First-principles data

According to DFT (PBE), TiSnSi8C10 in Pm (remark: doubtful: it includes the strain energy of another functional's geometry) has an energy of mixing from SnSi4C5 and TiSi4C5 in the R3m structure of -13.43 meV/atom.